(110) Au₄Ag₃Sn₂ surface (C2/m), 7.7 Å film | MACE-MPA-0 (machine-learned potential) | specific surface energy: 0.59 J/m^2
(010) Zr₂Co₂Al surface (Immm), 10.4 Å film | DFT (LDA) (remark: doubtful: it includes the strain energy of another functional's geometry) | specific surface energy: 2.37 J/m^2
(001) BeP₂ surface (C2/c), 7.5 Å film | WC (remark: doubtful: it includes the strain energy of another functional's geometry) | specific surface energy: 1.44 J/m^2
SrLa5In6 (Immm), (001) surface, 8.3 Å film | hybrid DFT (HSE06) (remark: doubtful: it includes the strain energy of another functional's geometry) | specific surface energy: 0.87 J/m^2